Q: What does AK13 give for GaCuBe2Te4 (I-42m)?
A: The theoretical maximum gap around the Fermi energy is 1.441 eV and the theoretical occupied-unoccupied gap is 1.441 eV.

Q: What does RS-DDH give for V substituting for Sn in SrSnS3 (R-3) (1 in 6) (remark: doubtful: the step to a band edge, which was taken from another method's bands, may not hold here)?
A: The theoretical maximum gap around the Fermi energy is 2.038 eV and the theoretical occupied-unoccupied gap is 2.038 eV.

Task: estimate the TPSSh result for Ag2RbPS2Se2 (C2).
Answer: theoretical maximum gap around the Fermi energy 1.744 eV and theoretical occupied-unoccupied gap 1.744 eV

Task: estimate the HSE12s+SOC result for TiHf2SSe5 (P3m1).
Answer: theoretical maximum gap around the Fermi energy 0.470 eV and theoretical occupied-unoccupied gap 0.470 eV

Task: estimate the r2SCAN result for v_Pb^0 (site 2 of 3) in SnCdPb3S5 (Cm) (30-atom host supercell).
Answer: theoretical maximum gap around the Fermi energy 0.804 eV and theoretical occupied-unoccupied gap 0.804 eV

Q: What does HSE06 give for S_O (site 4 of 4) in BiLaO4 (P2_1/c) (on 1 of 16 sublattice sites)?
A: The theoretical maximum gap around the Fermi energy is 1.957 eV and the theoretical occupied-unoccupied gap is 1.870 eV.

Q: What does HSE06 give for Ir_Zn in zinc tantalate (ZnTa2O6) (P4_2/mnm) (on 1 of 4 sublattice sites)?
A: The theoretical maximum gap around the Fermi energy is 2.071 eV and the theoretical occupied-unoccupied gap is 0.000 eV.
Measurements on undoped ZnTa2O6 (Pbcn) find a band gap of 4.36 eV.

Q: What does HSE06 give for Na5NpO6 (C2/m)?
A: The theoretical maximum gap around the Fermi energy is 3.265 eV and the theoretical occupied-unoccupied gap is 3.265 eV.

Q: What does r2SCAN+rVV10 give for Rb_Sr in tetragonal strontium hafnate (I4/mcm) (on 1 of 8 sublattice sites) (remark: doubtful: the moment doesn't fit the electron count, so bands are partly filled on this k-mesh)?
A: The theoretical maximum gap around the Fermi energy is 4.673 eV and the theoretical occupied-unoccupied gap is 0.000 eV.
Measurements on undoped SrHfO3 (cubic perovskite, Pm-3m) find a band gap of 6.1 eV.

Q: What does r2SCAN give for As_Al^0 (next to 1 As and 3 P) in Al6GaP4As3 (Imm2) (28-atom host supercell)?
A: The theoretical maximum gap around the Fermi energy is 0.344 eV and the theoretical occupied-unoccupied gap is 0.344 eV.

Task: estimate the HSE06+D3 result for Al3B5N5P3 (P1).
Answer: theoretical maximum gap around the Fermi energy 1.578 eV and theoretical occupied-unoccupied gap 1.578 eV

Task: estimate the r2SCAN+rVV10 result for a neutral S vacancy (site 7 of 7) in MgZn7S7Se (P3m1) (48-atom cell).
Answer: theoretical maximum gap around the Fermi energy 1.960 eV and theoretical occupied-unoccupied gap 1.960 eV

Q: What does HISS give for v_O^0 (next to 2 Co, 1 Fe and 1 Ni) in NiFeCoO4 (Imma) (28-atom host supercell)?
A: The theoretical maximum gap around the Fermi energy is 1.891 eV, the theoretical occupied-unoccupied gap is 1.891 eV, the total magnetic moment per cell is 28 μ_B and the largest on-site spin moment is 4.059 μ_B.

Q: What does TPSSh give for v_Mg^0 in Al3CrMg2S8 (R-3m) (28-atom host supercell) (remark: doubtful: the moment doesn't fit the electron count, so bands are partly filled on this k-mesh)?
A: The theoretical maximum gap around the Fermi energy is 1.423 eV, the theoretical occupied-unoccupied gap is 0.000 eV, the total magnetic moment per cell is 7.252 μ_B and the largest on-site spin moment is 2.956 μ_B.

Q: What does HSE06 give for AlTlCu2Se4 (I-42m)?
A: The theoretical maximum gap around the Fermi energy is 0.532 eV and the theoretical occupied-unoccupied gap is 0.406 eV.

Task: estimate the DSH result for Ti_Ba in scheelite-type barium tungstate (I4_1/a) (on 1 of 4 sublattice sites) (remark: doubtful).
Answer: theoretical maximum gap around the Fermi energy 3.180 eV

Q: What does HSE06+D3(BJ) give for As_Se in PtHf2S5Se (P3m1) (on 1 of 4 sublattice sites)?
A: The theoretical maximum gap around the Fermi energy is 0.500 eV and the theoretical occupied-unoccupied gap is 0.000 eV.

Task: estimate the HSE06 result for K substituting for Ba in BaZn2Sb2 (Pnma) (12.5% K).
Answer: theoretical maximum gap around the Fermi energy 0.349 eV and theoretical occupied-unoccupied gap 0.000 eV

Task: estimate the AK13 result for WAlO4 (C2/m).
Answer: theoretical maximum gap around the Fermi energy 1.454 eV and theoretical occupied-unoccupied gap 1.454 eV

Task: estimate the PBEsol result for F_i^0 in HgAcO6I (P312) (27-atom host supercell).
Answer: theoretical maximum gap around the Fermi energy 1.495 eV and theoretical occupied-unoccupied gap 0.000 eV

Q: What does HSEsol give for Al_In^0 in AlInLi2Se4 (I-42m) (40-atom host supercell)?
A: The theoretical maximum gap around the Fermi energy is 2.488 eV and the theoretical occupied-unoccupied gap is 2.488 eV.

Q: What does TASK give for Mg7PTe8 (P1) (middle dopant pair)?
A: The theoretical maximum gap around the Fermi energy is 1.560 eV and the theoretical occupied-unoccupied gap is 1.560 eV.

Task: estimate the HSE06 result for Ni_Ag in AgCsO (I4/mmm) (on 1 of 12 sublattice sites).
Answer: theoretical maximum gap around the Fermi energy 2.139 eV, theoretical occupied-unoccupied gap 2.139 eV, total magnetic moment per cell 1 μ_B and largest on-site spin moment 0.973 μ_B

Task: estimate the HSE06 result for H_i^0 in Cr2VScO6 (R3) (40-atom host supercell) (remark: doubtful).
Answer: theoretical maximum gap around the Fermi energy 1.784 eV

Task: estimate the PBEsol result for Ge2As2Te5 (P-3m1).
Answer: theoretical maximum gap around the Fermi energy 0.273 eV and theoretical occupied-unoccupied gap 0.273 eV

Task: estimate the PBEsol0 result for Ga4AlAs4Sb (R3m).
Answer: theoretical maximum gap around the Fermi energy 1.079 eV and theoretical occupied-unoccupied gap 1.079 eV

Task: estimate the HSE06 result for Mn substituting for Ge in ZrGeO4 (I41/a) (25% Mn).
Answer: theoretical maximum gap around the Fermi energy 3.152 eV, theoretical occupied-unoccupied gap 3.152 eV, total magnetic moment per cell 3 μ_B and largest on-site spin moment 2.650 μ_B

Task: estimate the DSH result for Ir_Si in silicon dioxide (SiO2) (P6_322) (on 1 of 12 sublattice sites) (remark: doubtful).
Answer: theoretical maximum gap around the Fermi energy 6.159 eV
When undoped SiO2 (phase not stated) is measured, the band gap is 9.0 eV (indirect).

Q: What does HSE06 give for Pb_Na (site 1 of 2) in Na2KSbCl6 (R3) (on 1 of 8 sublattice sites)?
A: The theoretical maximum gap around the Fermi energy is 3.663 eV, the theoretical occupied-unoccupied gap is 0.498 eV, the total magnetic moment per cell is 1 μ_B and the largest on-site spin moment is 0.172 μ_B.

Task: estimate the HSE06 result for Be_Mg in Bi2Mg2NaRb (P4mm) (on 1 of 8 sublattice sites).
Answer: theoretical maximum gap around the Fermi energy 0.624 eV and theoretical occupied-unoccupied gap 0.624 eV

Task: estimate the HSE06 result for ordered ZnS0.2Te0.8 (Cm).
Answer: theoretical maximum gap around the Fermi energy 1.870 eV and theoretical occupied-unoccupied gap 1.870 eV

Task: estimate the PBEsol result for Al6BP7 (R3m).
Answer: theoretical maximum gap around the Fermi energy 1.016 eV and theoretical occupied-unoccupied gap 1.016 eV